DFT results

r2SCAN meta-GGA run on MnCo4InAl2 [I4/mmm] finished: bulk modulus B_0 = 148 GPa